Calculated properties

With harmonic transition-state theory on RPBE//rev-vdW-DF2, we obtain for the reaction N2H4* → 2 NH2* on Ru(0001) precovered with 1.3 (EtCp) per nm² (periodic surface cell of 1.59 square nanometres) a log₁₀ of the forward rate constant k_f (s⁻¹) at 200 °C of 9.1, a log₁₀ of the forward rate constant k_f (s⁻¹) at 300 °C of 9.8, a log₁₀ of the forward rate constant k_f (s⁻¹) at 400 °C of 10.3 and a log₁₀(k_−1/s⁻¹), reverse step, per site with θ = 1 for each reacting adsorbate, T = 300 °C of -9.1.

With harmonic transition-state theory on optB88-vdW//rev-vdW-DF2, we obtain for the surface reaction WCl₆(ads) + Zn(ads) → WCl₅(ads) + ZnCl(ads) on W(110) (remark: the same calculation in rev-vdW-DF2 missed its lab check on barriers; only an estimate, as no saddle converged) a log10 of the forward rate constant in site⁻¹ s⁻¹ at 200 °C and unit coverages of 12.8, a log10 of the forward rate constant in site⁻¹ s⁻¹ at 300 °C and unit coverages of 12.7, a log10 of the forward rate constant in site⁻¹ s⁻¹ at 400 °C and unit coverages of 12.6 and a log₁₀(k_−1/s⁻¹), reverse step, per site with θ = 1 for each reacting adsorbate, T = 300 °C of -15.6.